DFT results

compound  space group  case  functional  result
α-O  C2/m  +2% uniaxial strain along [010]  rev-vdW-DF2  maximum spin magnetic moment on a single atom 0.808 μ_B
VNi5  Cmmm  +3% uniaxial strain along [001]  DFT (r2SCAN)  a-axis lattice constant 3.467 Å; unit cell dimension b 10.29 Å; unit-cell parameter c 3.639 Å; mass per unit volume 8.806 g/cm^3; mean NN distance 2.424 Å; minimum distance from Ni to its nearest neighbors 2.412 Å
Lu2MoO6  I-42m  -  hybrid DFT (HSE06)  a-axis lattice constant 4.031 Å; unit-cell parameter c 15.16 Å; mass per unit volume 7.306 g/cm^3; mean NN distance 1.971 Å
Mn3Au5  P4/mmm  -  DFT (r2SCAN)  average DOS within approximately ±0.2 eV of the Fermi level 0.317 states/eV per atom; spin polarisation near the Fermi level -13.29 %; maximum spin magnetic moment on a single atom 4.146 μ_B
RhPt2Cu4Ni  I4/mmm  -1% biaxial strain in the (001) plane  DFT (PBEsol)  mean atomic volume 12.5 A^3/atom
InGa4AlN6  P3  -0.5% uniaxial strain along [0001]  hybrid DFT (HSE06)  calculated electronic band gap 3.05 eV
Nb4W5  I4/mmm  -  DFT (r2SCAN)  mean atomic volume 16.7 A^3/atom
InSeO3F  P-1  -  DFT (r2SCAN)  electron effective mass 0.74 m₀
TaPd8  I4/mmm  -  DFT (r2SCAN)  formation enthalpy -0.34 eV atom⁻¹
Nb5V2  R-3m  -  DFT (PBEsol)  average DOS within approximately ±0.2 eV of the Fermi level 1.505 states/eV per atom
Ni8GaGe2  Immm  -  PET-OMat-S (machine-learned potential)  bulk modulus B_0 169 GPa
GaSiO3  P-31m  +2.25% shear strain between [1-100] and [0001]  MACE-MPA-0 (machine-learned potential)  strain energy 0.637 meV atom⁻¹; shear component of the stress tensor 0.763 GPa